Computed values

Calculations on the (001) surface of Ni2Cu (C2/c) (8.1 Å film) with r²SCAN+rVV10 yield a total magnetic moment per atom of 0.45 Bohr magnetons per atom.

Calculations on a two-dimensional crystal of PdTe6V2 (No. 12) (number of layers: 2) with r²SCAN+D3(BJ) yield a total magnetic moment per atom of 0.35 Bohr magnetons per atom.